First-principles data

Calculations on B_i in face-centered cubic Ir (in the lowest form on its migration path) with DFT (PBEsol) (remark: this method missed its lab check) yield a one third of the trace of the isotropic elastic dipole tensor, Tr(P)/3 (positive if the defect expands the lattice) of 20.7 eV.